DFT results

Within rVV10, CdB2ZrO6 (space group R-3, rhombohedral) (remark: doubtful: it includes the strain energy of another functional's geometry) is found to have a formation enthalpy of -2.66 eV/atom.
RuNbO4 (space group Cmmm, orthorhombic) was studied in GGA-PBE, where its formation enthalpy equals -1.80 eV/atom.